DFT results

Q: What does rSCAN give for ordered GaTe₀.₅Se₀.₅ [P6₃mc, No. 186]?
A: The direction-averaged hole mass m_h (harmonic mean) is 0.275 m_0.

Q: What does DFT (PBEsol) give for Sr2HfZrO6 [P4/mcc] (remark: doubtful)?
A: The direction-averaged hole mass m_h (harmonic mean) is 2.507 m_0.

Task: estimate the DFT (PBEsol) result for ZnHg₂Te₃ [C2, No. 5] (remark: doubtful).
Answer: direction-averaged hole mass m_h (harmonic mean) 0.497 m_0

Task: estimate the DFT (PBEsol) result for Y₂Se₂Te [I4̄m2, No. 119].
Answer: direction-averaged hole mass m_h (harmonic mean) 0.972 m_0

Q: What does DFT-LDA give for ordered AlSe₀.₅S₀.₅ [Pmn2₁, No. 31]?
A: The direction-averaged hole mass m_h (harmonic mean) is 0.994 m_0.

Task: estimate the rev-vdW-DF2 result for Bi2OSI2 [P-4m2].
Answer: direction-averaged hole mass m_h (harmonic mean) 0.878 m_0

Q: What does WC give for ordered Ba₀.₂₅Sr₀.₇₅F₂ [R3̄m, No. 166] (remark: doubtful)?
A: The direction-averaged hole mass m_h (harmonic mean) is 2.857 m_0.

Q: What does SCAN give for NbZrNO₃ [P2₁, No. 4]?
A: The direction-averaged hole mass m_h (harmonic mean) is 1.796 m_0.

Q: What does PW91 give for ordered TiPtGe₀.₅Si₀.₅ [R3m, No. 160] (biaxially strained by +1.6% in the (0001) plane)?
A: The direction-averaged hole mass m_h (harmonic mean) is 0.678 m_0.

Task: estimate the MS2 result for ordered In₀.₅Sc₀.₅N [P3m1, No. 156] (remark: doubtful).
Answer: direction-averaged hole mass m_h (harmonic mean) 0.516 m_0

Task: estimate the DFT-LDA result for Hf₂PbSrO₆ [P4/mmm, No. 123] (remark: doubtful).
Answer: direction-averaged hole mass m_h (harmonic mean) 1.508 m_0

Q: What does PBE+D3(BJ) give for ordered K₀.₅Na₀.₅LiSe [P4mm, No. 99] (remark: doubtful)?
A: The direction-averaged hole mass m_h (harmonic mean) is 0.705 m_0.